Simulation summary

[LDA] GeSi3 (P-4m2), (100) surface plane, 5.8-Å-thick slab passivated with hydrogen: ionization energy = 4.68 eV
[r²SCAN+rVV10] V11Fe (C2/m), neutral V vacancy (site 2 of 5), 24-atom cell, Fe-rich: formation enthalpy = 3.03 eV
[PBEsol] Mg6AuGa intermetallic, slab model of the (100) surface, thickness ≈ 7 Å, indexed as {110} in the underlying tetragonal cell: work function Φ = 3.88 eV
[SevenNet-l3i5 (machine-learned potential)] Y4In2O (yttrium indium oxide) (I4/mmm), neutral Y-on-In antisite defect (YIn), 35-site supercell, all Δμ = 0 relative to the elemental phases: formation enthalpy = 1.89 eV
[r2SCAN] MgRh3B (Pm-3m): lattice parameter along the a axis = 4.071 Å
[PET-OMat-S (machine-learned potential)] Zr2TiPd5 (I4/mmm): Γ-point frequency of the computational cell's topmost phonon branch = 225.0 cm⁻¹
[rMS-RPBEl] 4Hb-TaS2: D(E) averaged from about 0.4 eV below to about 0.4 eV above E_F = 0.502 states/eV per atom
[HSE06] Sr8Cu7Pd intermetallic (Pmm2), pair arrangement: intermediate: D(E) averaged from about 0.4 eV below to about 0.4 eV above E_F = 0.491 states/eV per atom